First-principles data

Formula; Space group; Functional; Enthalpy of mixing ΔH_mix from the P1̄ end members RuP₄ and RuAs₄ [meV atom⁻¹]
Ru₃As₁₀P₂; P1̄, triclinic; r2SCAN+D3(BJ)-ATM; 23.52